Simulation summary

Task: estimate the r2SCAN meta-GGA result for Na2SrNpF8 (I-4m2).
Answer: magnetic moment 0.25 μB/atom

Q: What does r2SCAN+U+rVV10 give for manganous chloride (P-3m1)?
A: The magnetic moment is 0.00 μB/atom.

Task: estimate the r2SCAN+U result for Cr1 O8 P2 Sr1 (C2/m).
Answer: magnetic moment 0.17 μB/atom

Q: What does r2SCAN meta-GGA give for Al1 Co6 Y12 (Im-3)?
A: The magnetic moment is 0.06 μB/atom.